crystal; case; method; remark; result
amorphous In-Ga-Zn oxide (In:Ga:Zn = 3:1:1); "O atom (bonded to 2 In and 1 Zn; 3.11 Å from the defect) at interstitial H (charge -1; as H on metal; nearest metals In at 1.9 Å, In at 2.0 Å, In at 2.7 Å, Zn at 2.9 Å and In at 3.2 Å)"; LAK on r2SCAN geometries; "such values missed their lab check; a learned potential made the glass; usually not the lowest form at this charge; includes a lasting rearrangement of the glass"; quadrupole coupling C_Q of ¹⁷O 4.72 MHz
splitting of a free VO(OH)3 molecule into neutral V(OH)3 and O fragments; -; B2GP-PLYP-D3(BJ)//ωB97X-D3(BJ); not checked against measurements; bond dissociation energy at 0 K 6.79 eV
gaseous SbCl2; name: antimony dichloride; r2SCAN-D4//ωB97X-D3(BJ); "not checked against measurements; a ground state's spin is unsure"; "adiabatic electron affinity 1.73 eV; anion vertical detachment energy 1.82 eV"
an isolated pair of neutral K and V atoms; lowest electronic state found, the interaction energy over the bare nuclei's repulsion; scalar-relativistic r2SCAN; "not checked against measurements; r2SCAN's free V atom has a configuration that isn't the lowest in CCSD(T)"; "screening function (2.4 Å apart) 4.86e-05; screening function (2.6 Å apart) -9.88e-05"